Meep, on r2SCAN predicts that Sc6HfTa2C6N3 (P-3m1) has a wire-grid extinction ratio at 248 nm of 42.6 dB and a wire-grid transmittance at 248 nm of 43 %.

Meep, on r2SCAN gives Bi2In3O8 (C2/m) a wire-grid extinction ratio at 248 nm of 17.4 dB and a wire-grid transmittance at 248 nm of 56 %.

Meep, on r2SCAN with the gap of HSE06 gives sulvanite-type Cu3TaSe4 (P-43m) a wire-grid extinction ratio at 248 nm of 25.4 dB and a wire-grid transmittance at 248 nm of 45 %.

Meep, on r2SCAN+rVV10 predicts that Li8InGa7Te16 (P-4) (gap: own, wavelength: 248, period: 100, width: 30, height: 150) has a wire-grid extinction ratio at 248 nm of 43.8 dB and a wire-grid transmittance at 248 nm of 42 %.

Meep, on r2SCAN with the gap of HSE06 predicts that SnIF (P4/nmm) (gap: HSE06, wavelength: 248, period: 100, width: 30, height: 150) has a wire-grid extinction ratio at 248 nm of 44.2 dB and a wire-grid transmittance at 248 nm of 38 %.

Meep, on r2SCAN with the gap of HSE06 predicts that TiSn3O5 (P4mm) has a wire-grid extinction ratio at 248 nm of 25.9 dB and a wire-grid transmittance at 248 nm of 48 %.

Meep, on r2SCAN with the gap of HSE06 gives Ga4OSe4 (P-3m1) a wire-grid extinction ratio at 248 nm of 38.8 dB and a wire-grid transmittance at 248 nm of 39 %.

Meep, on r2SCAN+U with the gap of HSE06 gives NiPdO3 (R-3) a wire-grid extinction ratio at 248 nm of 32.5 dB and a wire-grid transmittance at 248 nm of 44 %.

Meep, on r2SCAN gives Pb3Re3O11 (Pn-3) a wire-grid extinction ratio at 248 nm of 16.5 dB and a wire-grid transmittance at 248 nm of 54 %.

Meep, on r2SCAN with the gap of HSE06 predicts that Sn2OIF (P2_1/c) has a wire-grid extinction ratio at 248 nm of 42.0 dB and a wire-grid transmittance at 248 nm of 43 %.

Meep, on r2SCAN with the gap of VASP's r2SCAN gives BaBi3O4SeI (P4/nmm) (gap: own, wavelength: 248, period: 100, width: 30, height: 150) a wire-grid extinction ratio at 248 nm of 38.1 dB and a wire-grid transmittance at 248 nm of 43 %.

Meep, on r2SCAN with the gap of HSE06 predicts that Bi2ZrO4S (P4/mmm) has a wire-grid extinction ratio at 248 nm of 43.9 dB and a wire-grid transmittance at 248 nm of 35 %.

Meep, on r2SCAN with the gap of HSE06 gives HfTaNbON4 (Cmc2_1) a wire-grid extinction ratio at 248 nm of 47.1 dB and a wire-grid transmittance at 248 nm of 39 %.

Meep, on r2SCAN predicts that Hf3C (Immm) has a wire-grid extinction ratio at 248 nm of 29.9 dB and a wire-grid transmittance at 248 nm of 44 %.

an index that was given by hand predicts that Bi2Ti2O7 (Fd-3m) (gap: HSE06, wavelength: 248, period: 100, width: 30, height: 150) (remark: with an index that was given by hand) has a wire-grid extinction ratio at 248 nm of 59.7 dB, a wire-grid transmittance at 248 nm of 41 %, a film's refractive index n at 248 nm of 2.77 and a film's extinction coefficient k at 248 nm of 1.63.

Meep, on r2SCAN with the gap of HSE06 predicts that BaCa2PN (P63/mmc) has a wire-grid extinction ratio at 248 nm of 35.5 dB and a wire-grid transmittance at 248 nm of 44 %.

an index that was given by hand predicts that MgTa2N3 (P6_3/mcm) (gap: HSE06, wavelength: 248, period: 100, width: 30, height: 150) (remark: with an index that was given by hand) has a wire-grid extinction ratio at 248 nm of 47.1 dB, a wire-grid transmittance at 248 nm of 42 %, a film's refractive index n at 248 nm of 2.66 and a film's extinction coefficient k at 248 nm of 1.58.

Meep, on r2SCAN with the gap of HSE06 predicts that Bi3Ti3O11 (P2/c) has a wire-grid extinction ratio at 248 nm of 37.2 dB and a wire-grid transmittance at 248 nm of 38 %.

Meep, on r2SCAN+D4 gives Ta4C3S2 (P-3m1) a wire-grid extinction ratio at 248 nm of 39.7 dB and a wire-grid transmittance at 248 nm of 43 %.

Meep, on r2SCAN+U with the gap of HSE06 gives CuCo2O4 (I4_1/amd) a wire-grid extinction ratio at 248 nm of 35.0 dB and a wire-grid transmittance at 248 nm of 38 %.

Meep, on r2SCAN predicts that Sc4ZrAu5 (C2/m) (gap: HSE06, wavelength: 248, period: 100, width: 30, height: 150) has a wire-grid extinction ratio at 248 nm of 41.1 dB and a wire-grid transmittance at 248 nm of 43 %.

Meep, on r2SCAN with the gap of HSE06 predicts that Ag2GaAlSe4 (I-4) has a wire-grid extinction ratio at 248 nm of 32.7 dB and a wire-grid transmittance at 248 nm of 42 %.

Meep, on r2SCAN+U with the gap of HSE06 gives CuCrO2 (R-3m) a wire-grid extinction ratio at 248 nm of 32.2 dB and a wire-grid transmittance at 248 nm of 45 %.

Meep, on r2SCAN with the gap of HSE06 gives VSbO5 (P2_1/c) (gap: HSE06, wavelength: 248, period: 100, width: 30, height: 150) a wire-grid extinction ratio at 248 nm of 29.3 dB and a wire-grid transmittance at 248 nm of 45 %.